Simulation summary

NbAs [I41md], +1.12% shear strain between [001] and [110]; HISS; E(ε) − E(0) 0.424 meV/atom; shear stress σ<sub>s</sub> 0.806 GPa
In8N3As4Bi [P3m1]; PET-OMAD-S (machine-learned potential) (remark: without LO-TO splitting); maximum zone-center phonon frequency (no LO-TO splitting) 503 cm^-1
Ag<sub>4</sub>CuCl<sub>5</sub> [R3m, No. 160]; DFT-HSE06; volume 26 Å³/atom
Mg<sub>2</sub>TiPb [P4/mmm, No. 123]; DFT-r2SCAN; average DOS within approximately ±0.2 eV of the Fermi level 0.595 states/eV per atom; average electron speed at the Fermi level 3.936 10⁵ m/s; Hill-averaged shear modulus G<sub>H</sub> 45.04 GPa; VRH-averaged elastic modulus E 110.5 GPa; elastic stiffness c11 122.0 GPa; elastic stiffness c12 51.60 GPa
SrSc<sub>2</sub>S<sub>3</sub>O [Cmc2<sub>1</sub>, No. 36], biaxially strained by +1.5% in the (001) plane; DD-RSH-CAM; computed E<sub>g</sub> (direct) 2.749 eV
NbCu<sub>7</sub> [Fm-3m, No. 225], biaxially strained by +1.6% in the (001) plane; SevenNet-0 (machine-learned potential); E(ε) − E(0) 1.194 meV/atom; ⟨σ<sub>∥</sub>⟩ (tension positive) 0.825 GPa
GaBr<sub>2</sub> [C2/m, No. 12], 6 GPa; LAK; photon energy at which the absorption coefficient reaches 10 μm⁻¹ 3.841 eV; reflectance R at λ = 589 nm 14.83 %; 589 nm refractive index 2.252; optical constant k at λ = 589 nm 0.000; 193 nm refractive index 2.251; optical constant k at λ = 193 nm 1.050
Sr3Al2Ge2 [Immm], -0.75% biaxial strain in the (100) plane; DFT-r2SCAN; unit-cell parameter a 4.245 Å; b-axis lattice constant 4.834 Å; lattice parameter c 19.08 Å; volumetric mass density 3.919 g/cm^3; nearest-neighbor distance averaged over all atoms 2.892 Å; shortest Sr–X distance (X in the first shell) 3.308 Å